DFT results

TaN (tantalum mononitride) in P6_3/mmc, No. 194, V_Ta^{0}, supercell of 36 atoms, under nitrogen-rich conditions | GGA-PBE | E_form -1.17 eV
CuCoAl2 in P4/mmm, neutral Co-on-Al antisite, 32-atom cell, from the pure elements | DFT-LDA | E_form 1.26 eV
Mg2GeSiN4 in Pc, No. 7, Ge_Mg^{0} (site 2 of 2), 32-site supercell, all Δμ = 0 relative to the elemental phases | GGA-PBEsol | E_form 4.12 eV
2H delafossite copper gallium oxide, Cu_Ga^{0}, 32-site supercell, all Δμ = 0 relative to the elemental phases | PBEsol+D3 (remark: doubtful: it includes the strain energy of another functional's geometry) | E_form 3.81 eV
fluorite-type cobalt disilicide, Co_i^{0}, supercell of 24 atoms, under silicon-rich conditions | GGA-PBE | E_form 1.09 eV
Ge3N4 (germanium(IV) nitride) in I-43d, No. 220, V_N^{0}, supercell of 28 atoms, under germanium-rich conditions | MACE-MPA-0 (machine-learned potential) | E_form 1.57 eV
GaAlNAs in P3m1, No. 156, V_N^{0}, 36-site supercell, all Δμ = 0 relative to the elemental phases | PET-OMat-S (machine-learned potential) | E_form 1.50 eV
Na2SrCdSb2 in Pmc2_1, No. 26, V_Cd^{0}, 24-site supercell, all Δμ = 0 relative to the elemental phases | AM05 (remark: doubtful: it includes the strain energy of another functional's geometry) | E_form 1.76 eV